perovskite-type SrTiO₃ with 2 Al on the Ti sublattice and 1 vacancy on the O sublattice per 8 formula units, lowest arrangement found, stress-free, space group Amm2, pseudocubic axes a ≤ b ≤ c, single domain at 0 K and fixed strain | r²SCAN+rVV10 with PBEsol's Born charges and ε∞ (remark: this method missed its lab check; functionals disagree over twofold along one direction; its symmetry isn't settled; omits the quantum motion that keeps real SrTiO3 non-polar) | mean static permittivity 197 | lower bound on the static permittivity along a 83 | lower bound on the static permittivity along b 83 | static permittivity along c 385
TiO₂ (anatase, 16 f.u.) with 2 of the Ti sites occupied by Bi and 1 of the O sites vacant, minimum-energy configuration among those examined, no residual stress, sp. gr. P1̄, anatase parent-cell axes (a ≤ b), monodomain at constant strain and 0 K | DFT-PBEsol (remark: the same calculation in r2SCAN+rVV10 missed its lab check; the anatase cell is partly reconstructed) | mean static permittivity 40.3 | static permittivity along a 37.5 | static permittivity along b 47.9 | static permittivity along c 35.7
anatase TiO2 with 1 Be for Ti and 1 interstitial Be in 16 formula units, lowest arrangement found, stress-free, space group P1, the ideal anatase cell's axes a ≤ b, single domain at 0 K and fixed strain | DFT-PBEsol (remark: the same calculation in r2SCAN+rVV10 missed its lab check; the cell is polar, so this may be a frozen ferroelectric's response) | mean static permittivity 41.7 | static permittivity along a 42.0 | static permittivity along b 58.4 | static permittivity along c 24.9
monoclinic (P21/c) HfO2 with Mg on 3.12% of the cation sites and compensating vacancies on 1.56% of the O sites, clamped to the polar phase's (001) plane at +2% biaxial strain, in its own lowest orientation, one quasi-random Hf31MgO63 cell | r²SCAN+rVV10 (remark: not checked against measurements) | mean static permittivity (at fixed strain) 16.9 | static permittivity normal to the film (at fixed strain, with its long axis in the film's plane and its twofold axis in the film's plane) 19.1 | mean optical permittivity 4.49 | lowest principal static permittivity (at fixed strain) 14.3 | middle principal static permittivity (at fixed strain) 17.3 | highest principal static permittivity (at fixed strain) 19.2
silicon and titanium co-doped tetragonal-phase ZrO₂ (P42/nmc), at 6.25% and 6.25% of cation sites, respectively, zero stress, one Zr₂₈Si₂Ti₂O₆₄ special quasirandom structure (SQS) | DFT-HSE06 (remark: the same calculation in r2SCAN+rVV10 missed its lab check; the tetragonal cell is distorted, and is tetragonal only on average; the cell is held, and may deform if free) | mean static permittivity (at fixed strain) 33.4 | lowest principal static permittivity (at fixed strain) 19.1 | middle principal static permittivity (at fixed strain) 37.4 | highest principal static permittivity (at fixed strain) 43.7
perovskite-type SrTiO₃ in which hafnium replaces 1 of the titanium atoms in 4 formula units, (001) film coherently strained to SrMoO₃, space group P1, pseudocubic axes a ≤ b, single domain, 0 K, constant strain | r²SCAN+rVV10 with PBEsol's Born charges and ε∞ (remark: this method missed its lab check; for one orientation of the dopants; the cell is polar, so this may be a frozen ferroelectric's response; omits the quantum motion that keeps real SrTiO3 non-polar) | mean static permittivity 71.0 | static permittivity normal to the film 52.8 | static permittivity along a 77.8 | static permittivity along b 82.5 | static permittivity along c 52.8
samarium-doped tetragonal Hf₀.₅Zr₀.₅O₂ (space group P42/nmc) with Sm on 6.25% of its cation sites and compensating vacancies on 1.56% of its O sites, zero stress, one Hf₁₅Zr₁₅Sm₂O₆₃ special quasirandom structure (SQS) | DFT (LDA) (remark: the same calculation in r2SCAN+rVV10 missed its lab check) | mean static permittivity (at fixed strain) 43.1 | lowest principal static permittivity (at fixed strain) 26.2 | middle principal static permittivity (at fixed strain) 48.2 | highest principal static permittivity (at fixed strain) 54.9
aluminum-doped tetragonal Hf₀.₅Zr₀.₅O₂ (space group P42/nmc) with Al on 6.25% of its cation sites and compensating vacancies on 1.56% of its O sites, zero stress, one Hf₁₅Zr₁₅Al₂O₆₃ special quasirandom structure (SQS) | DFT (LDA) (remark: the same calculation in r2SCAN+rVV10 missed its lab check; the cell is held, and may deform if free; linear only in small fields; functionals disagree widely) | mean static permittivity (at fixed strain) 41.6 | lowest principal static permittivity (at fixed strain) 20.2 | middle principal static permittivity (at fixed strain) 45.3 | highest principal static permittivity (at fixed strain) 59.2
polar orthorhombic Hf₀.₅Zr₀.₅O₂ (space group Pca2_1) with 12.5% of the cations replaced by Ga and 12.5% by Ta, zero stress, one Hf₁₂Zr₁₂Ga₄Ta₄O₆₄ special quasirandom structure (SQS) | DFT-r2SCAN (remark: the polar phase is strongly distorted) | mean static permittivity (at fixed strain) 33.0 | static permittivity along the long axis a (at fixed strain) 19.0 | static permittivity along b (at fixed strain) 35.8 | static permittivity along the polar axis c (at fixed strain) 44.3
Dy-substituted m-phase ZrO₂ (P21/c) with a Dy cation fraction of 12.5% and a compensating O-vacancy fraction of 3.12%, zero stress, one Zr₂₈Dy₄O₆₂ special quasirandom structure (SQS) | DFT (LDA) | mean static permittivity (at fixed strain) 19.1 | lowest principal static permittivity (at fixed strain) 16.4 | middle principal static permittivity (at fixed strain) 19.5 | highest principal static permittivity (at fixed strain) 21.3
anatase TiO2, (112) film at +1% biaxial strain, space group C2/c, the ideal anatase cell's axes a ≤ b, single domain at 0 K and fixed strain | DFT (LDA) (remark: the same calculation in r2SCAN+rVV10 missed its lab check) | mean static permittivity 46.2 | static permittivity normal to the film 45.0 | static permittivity along a 55.3 | static permittivity along b 55.3 | static permittivity along c 28.2
calcium-doped tetragonal Hf₀.₅Zr₀.₅O₂ (space group P42/nmc) with Ca on 3.12% of its cation sites and compensating vacancies on 1.56% of its O sites, coherent with the (111) plane of the polar phase at +2% biaxial strain, in its own most stable orientation, one SQS supercell (Zr₁₆Hf₁₅CaO₆₃) | DFT-PBEsol (remark: the same calculation in r2SCAN+rVV10 missed its lab check; the tetragonal cell is distorted, and is tetragonal only on average; linear only in small fields) | mean static permittivity (at fixed strain) 39.8 | static permittivity normal to the film (at fixed strain, with its fourfold axis at about 55° to the film's normal) 31.4 | lowest principal static permittivity (at fixed strain) 20.9 | middle principal static permittivity (at fixed strain) 39.6 | highest principal static permittivity (at fixed strain) 58.8
polar orthorhombic (Pca21) ZrO2 with Al on 6.25% of the cation sites, Y on 6.25% of the cation sites and compensating vacancies on 3.12% of the O sites, stress-free, one quasi-random Zr28Al2Y2O62 cell | DFT-r2SCAN (remark: a more distorted form of the stress-free polar phase is lower) | mean static permittivity (at fixed strain) 26.0 | static permittivity along the long axis a (at fixed strain) 20.4 | static permittivity along b (at fixed strain) 28.2 | static permittivity along the polar axis c (at fixed strain) 29.5
ZrO₂:Gd (Pca2₁, 6.25% cation-site substitution, 1.56% of O sites vacant for charge balance), (001) film, biaxial strain ε = +3%, one quasi-random cation arrangement in a Zr₃₀Gd₂O₆₃ cell | DFT (LDA) (remark: not checked against measurements) | mean static permittivity (at fixed strain) 28.7 | static permittivity normal to the film (at fixed strain) 30.7 | mean optical permittivity 5.41 | static permittivity along the long axis a (at fixed strain) 23.3 | static permittivity along b (at fixed strain) 32.3 | static permittivity along the polar axis c (at fixed strain) 30.7
Y-doped rutile TiO₂ with 2 Y replacing Ti and 1 O vacancy per 8 formula units, lowest-energy configuration found, (101) film epitaxially strained to MoO₂, space group P1, ideal rutile axes, single domain at 0 K and constant strain | DFT (LDA) (remark: the same calculation in r2SCAN+rVV10 missed its lab check; undoped rutile TiO2 comes out much too soft) | mean static permittivity 31.8 | static permittivity normal to the film 36.0 | static permittivity along a 27.8 | static permittivity along b 28.9 | static permittivity along c 38.6
Al-doped rutile TiO₂ with 2 Al replacing Ti and 1 O vacancy per 16 formula units, lowest arrangement found, (101) film strained 50% of the way to the lattice of SnO2, space group P1, the ideal rutile cell's axes, single domain at 0 K and fixed strain | r²SCAN+rVV10 with PBEsol's Born charges and ε∞ (remark: this method missed its lab check; the rutile cell can't hold a distortion that may lower it; for one orientation of the dopants; the cell is polar, so this may be a frozen ferroelectric's response; undoped rutile TiO2 comes out much too soft) | mean static permittivity 105 | static permittivity normal to the film 139 | static permittivity along a 80.3 | static permittivity along b 86.1 | static permittivity along c 148
6.25 cat.% Y-doped tetragonal (P42/nmc) ZrO₂ with charge-compensating vacancies on 1.56% of the oxygen sites and the dopants filling consecutive cation planes perpendicular to the c axis of the polar phase, supercell of Zr₃₀Y₂O₆₃, σ_ij = 0 for all components | DFT (LDA) (remark: the same calculation in r2SCAN+rVV10 missed its lab check) | mean static permittivity (at fixed strain) 35.3 | lowest principal static permittivity (at fixed strain) 23.4 | middle principal static permittivity (at fixed strain) 40.5 | highest principal static permittivity (at fixed strain) 41.8
(La,Ce):ZrO₂, tetragonal P42/nmc, 6.25% La plus 3.12% Ce cation-site substitution with compensating vacancies on 1.56% of O sites, zero stress, one Zr₂₉La₂CeO₆₃ special quasirandom structure (SQS) | DFT-r2SCAN (remark: the same calculation in r2SCAN+rVV10 missed its lab check; the tetragonal cell is distorted, and is tetragonal only on average) | mean static permittivity (at fixed strain) 47.2 | lowest principal static permittivity (at fixed strain) 23.0 | middle principal static permittivity (at fixed strain) 47.3 | highest principal static permittivity (at fixed strain) 71.3
t-ZrO₂ (space group P42/nmc) with uncompensated vacancies on 6.25% of the O sublattice, supercell of Zr₃₂O₆₀, σ_ij = 0 for all components | DFT-HSE06 (remark: the same calculation in r2SCAN+rVV10 missed its lab check) | mean static permittivity (at fixed strain) 45.0 | lowest principal static permittivity (at fixed strain) 19.0 | middle principal static permittivity (at fixed strain) 57.9 | highest principal static permittivity (at fixed strain) 57.9
Hf₀.₇₅Zr₀.₂₅O₂:Sr (Pca2₁, 6.25% cation-site substitution, 3.12% of O sites vacant for charge balance), zero stress, one Hf₂₃Zr₇Sr₂O₆₂ special quasirandom structure (SQS) | DFT-PBEsol | mean static permittivity (at fixed strain) 23.3 | static permittivity along the long axis a (at fixed strain) 21.3 | static permittivity along b (at fixed strain) 24.1 | static permittivity along the polar axis c (at fixed strain) 24.6
polar o-Hf₀.₅Zr₀.₅O₂ with 6.25% of the cations replaced by Ge, (111) film, biaxial strain ε = +1%, one quasi-random cation arrangement in a Hf₁₅Zr₁₅Ge₂O₆₄ cell | DFT-PBEsol (remark: not checked against measurements) | mean static permittivity (at fixed strain) 26.5 | static permittivity normal to the film (at fixed strain) 26.4 | mean optical permittivity 5.28 | static permittivity along the long axis a (at fixed strain) 21.0 | static permittivity along b (at fixed strain) 29.6 | static permittivity along the polar axis c (at fixed strain) 28.8
monoclinic (P21/c) ZrO2 with La on 6.25% of the cation sites and compensating vacancies on 1.56% of the O sites, clamped to the polar phase's (001) plane at -2% biaxial strain, in its own lowest orientation, one quasi-random Zr30La2O63 cell | DFT-PBEsol (remark: not checked against measurements) | mean static permittivity (at fixed strain) 20.4 | static permittivity normal to the film (at fixed strain, with its long axis along the film's normal and its twofold axis in the film's plane) 17.6 | mean optical permittivity 5.32 | lowest principal static permittivity (at fixed strain) 17.4 | middle principal static permittivity (at fixed strain) 21.4 | highest principal static permittivity (at fixed strain) 22.5
polar orthorhombic (Pca21) HfO2 with Ce on 6.25% of the cation sites, (111) film at +3% biaxial strain, one quasi-random Hf30Ce2O64 cell | r²SCAN+rVV10 (remark: not checked against measurements) | mean static permittivity (at fixed strain) 26.9 | static permittivity normal to the film (at fixed strain) 24.5 | mean optical permittivity 4.85 | static permittivity along the long axis a (at fixed strain) 21.5 | static permittivity along b (at fixed strain) 29.2 | static permittivity along the polar axis c (at fixed strain) 29.9
polar orthorhombic (Pca21) HfO2 with Ce on 12.5% of the cation sites, (111) film at 0% biaxial strain, one quasi-random Hf28Ce4O64 cell | r²SCAN+rVV10 (remark: not checked against measurements) | mean static permittivity (at fixed strain) 23.6 | static permittivity normal to the film (at fixed strain) 23.5 | mean optical permittivity 5.03 | static permittivity along the long axis a (at fixed strain) 20.8 | static permittivity along b (at fixed strain) 25.1 | static permittivity along the polar axis c (at fixed strain) 24.9
perovskite-type SrTiO₃ in which barium replaces 3 of the strontium atoms in 4 formula units, lowest arrangement found, (110) film clamped to the lattice of SrRuO3, space group Pmm2, pseudocubic axes a ≤ b, single domain at 0 K and fixed strain | DFT (LDA) (remark: the same calculation in r2SCAN+rVV10 missed its lab check; for one orientation of the dopants; the cell is polar, so this may be a frozen ferroelectric's response; omits the quantum motion that keeps real SrTiO3 non-polar) | mean static permittivity 121 | static permittivity normal to the film 89.5 | static permittivity along a 100 | static permittivity along b 100 | static permittivity along c 163
polar o-ZrO₂ with 6.25% of the cations replaced by Ti, (001) film, biaxial strain ε = +3%, one quasi-random cation arrangement in a Zr₃₀Ti₂O₆₄ cell | r²SCAN+rVV10 (remark: not checked against measurements) | mean static permittivity (at fixed strain) 31.9 | static permittivity normal to the film (at fixed strain) 34.4 | mean optical permittivity 5.10 | static permittivity along the long axis a (at fixed strain) 22.1 | static permittivity along b (at fixed strain) 39.0 | static permittivity along the polar axis c (at fixed strain) 34.4
perovskite CaTiO3, (110) film clamped to the lattice of SrRuO3, space group Pna21, pseudocubic axes a ≤ b, single domain at 0 K and fixed strain | r²SCAN+rVV10 with PBEsol's Born charges and ε∞ (remark: this method missed its lab check; the cell is polar, so this may be a frozen ferroelectric's response; r2SCAN+rVV10 overestimates undoped CaTiO3's permittivity) | mean static permittivity 153 | static permittivity normal to the film 176 | static permittivity along a 201 | static permittivity along b 201 | static permittivity along c 56.4
tetragonal (P42/nmc) HfO2 with In on 6.25% of the cation sites and compensating vacancies on 1.56% of the O sites, clamped to the polar phase's (111) plane at 0% biaxial strain, in its own lowest orientation, one quasi-random Hf30In2O63 cell | r²SCAN+rVV10 (remark: this method missed its lab check; the tetragonal cell is distorted, and is tetragonal only on average) | mean static permittivity (at fixed strain) 29.6 | static permittivity normal to the film (at fixed strain, with its fourfold axis at about 55° to the film's normal) 31.0 | lowest principal static permittivity (at fixed strain) 19.0 | middle principal static permittivity (at fixed strain) 32.5 | highest principal static permittivity (at fixed strain) 37.1
HfO₂:Er (Pca2₁, 6.25% cation-site substitution, 1.56% of O sites vacant for charge balance), (111) film, biaxial strain ε = +2%, one quasi-random cation arrangement in a Hf₃₀Er₂O₆₃ cell | DFT-PBEsol (remark: not checked against measurements) | mean static permittivity (at fixed strain) 25.6 | static permittivity normal to the film (at fixed strain) 23.7 | mean optical permittivity 5.06 | static permittivity along the long axis a (at fixed strain) 21.3 | static permittivity along b (at fixed strain) 27.3 | static permittivity along the polar axis c (at fixed strain) 28.0
perovskite-type CaTiO₃ with 2 Y on the Ti sublattice and 1 vacancy on the O sublattice per 8 formula units, stress-free P1 cell, most stable ordering found, pseudocubic frame with a ≤ b ≤ c, single-domain state at 0 K, strain held fixed | r²SCAN+rVV10 with PBEsol's Born charges and ε∞ (remark: this method missed its lab check; the cell is polar, so this may be a frozen ferroelectric's response; r2SCAN+rVV10 overestimates undoped CaTiO3's permittivity) | mean static permittivity 32.0 | static permittivity along a 44.8 | static permittivity along b 29.4 | static permittivity along c 21.9
B-substituted m-phase HfO₂ (P21/c) with a B cation fraction of 12.5% and a compensating O-vacancy fraction of 3.12%, zero stress, one Hf₂₈B₄O₆₂ special quasirandom structure (SQS) | r²SCAN+rVV10 | mean static permittivity (at fixed strain) 15.3 | lowest principal static permittivity (at fixed strain) 13.4 | middle principal static permittivity (at fixed strain) 15.6 | highest principal static permittivity (at fixed strain) 16.9
yttrium-doped tetragonal Hf₀.₅Zr₀.₅O₂ (space group P42/nmc) with Y on 6.25% of its cation sites and compensating vacancies on 1.56% of its O sites, coherent with the (001) plane of the polar phase at +1% biaxial strain, in its own most stable orientation, one SQS supercell (Hf₁₅Zr₁₅Y₂O₆₃) | DFT (LDA) (remark: the same calculation in r2SCAN+rVV10 missed its lab check; the tetragonal cell is distorted, and is tetragonal only on average) | mean static permittivity (at fixed strain) 37.4 | static permittivity normal to the film (at fixed strain, with its fourfold axis in the film's plane) 44.2 | lowest principal static permittivity (at fixed strain) 22.9 | middle principal static permittivity (at fixed strain) 33.8 | highest principal static permittivity (at fixed strain) 55.4